Simulation summary

Calculations on Li4Y3Al3Si4 (Immm) with PBE yield a formation energy per atom of -0.46 eV/atom.
Calculations on Rb<sub>3</sub>Cu<sub>2</sub>Ge<sub>2</sub>Cl<sub>13</sub> (Pmm2, #25) with r²SCAN+rVV10 yield a formation energy per atom of -1.38 eV/atom.
Calculations on Li<sub>8</sub>Al<sub>4</sub>As (R-3m, #166) with PBE yield a formation energy per atom of -0.34 eV/atom.
With r2SCAN, we obtain for Mg<sub>3</sub>H(BH<sub>4</sub>)<sub>5</sub> (Cc, #9) a formation energy per atom of -0.24 eV/atom.
Calculations on NaRu2P2 (I4/mmm) with r²SCAN+rVV10 yield a formation energy per atom of -0.69 eV/atom.
With HSE06, we obtain for MgBeO<sub>2</sub> (Pna2<sub>1</sub>, #33) a formation energy per atom of -2.74 eV/atom.
Calculations on Ag3P11 (Cm) with PBE yield a formation energy per atom of -0.06 eV/atom.
Calculations on PbAlF5 (Cmmm) with r²SCAN+rVV10 yield a formation energy per atom of -3.24 eV/atom.
Calculations on tetragonal inverse Heusler Mn<sub>2</sub>RhSn with r²SCAN+rVV10 yield a formation energy per atom of -0.37 eV/atom.
With r2SCAN, we obtain for BaAu<sub>2</sub>(CN)<sub>4</sub> (I4/mmm, #139) a formation energy per atom of -0.14 eV/atom.
With r²SCAN+U, we obtain for CoPO4 (Cmcm) a formation energy per atom of -1.94 eV/atom.
With r2SCAN, we obtain for Ni<sub>3</sub>ZnAl<sub>2</sub> (P-3m1, #164) (non-spin-polarized) a formation energy per atom of -0.53 eV/atom.
Calculations on LiAlVO<sub>4</sub> (Imma, #74) with r²SCAN+U yield a formation energy per atom of -2.77 eV/atom.
Calculations on LuAgGa (P-62m, #189) with r2SCAN yield a formation energy per atom of -0.43 eV/atom.
With r²SCAN+U, we obtain for Na2NiInF7 (Pnma) a formation energy per atom of -2.78 eV/atom.
With r2SCAN, we obtain for Cu6TiWS8 (F-43m) a formation energy per atom of -0.67 eV/atom.
Calculations on Sc<sub>2</sub>ZrAs<sub>2</sub>Se<sub>2</sub> (P2<sub>1</sub>/m, #11) with r2SCAN yield a formation energy per atom of -1.58 eV/atom.
Calculations on RbAsO2 (Pbcm) with PBE yield a formation energy per atom of -1.51 eV/atom.
With r2SCAN, we obtain for RbBiP<sub>2</sub>O<sub>7</sub> (Cm, #8) a formation energy per atom of -2.22 eV/atom.
Calculations on Sc2Ir (Fd-3m) with r2SCAN yield a formation energy per atom of -0.80 eV/atom.
Calculations on BaCa3Se4 (P-3m1) with r2SCAN yield a formation energy per atom of -2.22 eV/atom.
With PBE, we obtain for Li4LaAl8 (I4/mmm) a formation energy per atom of -0.23 eV/atom.
In the lab, K2WCl6 (Fm-3m) shows a formation enthalpy of -1380 kJ/mol (single crystal, 298 K). With r²SCAN+U, we obtain for potassium hexachlorotungstate(IV) (C2/m, #12) a formation energy per atom of -1.63 eV/atom.
With r2SCAN, we obtain for CsCdTl<sub>3</sub> (P4/mmm, #123) a formation energy per atom of -0.09 eV/atom.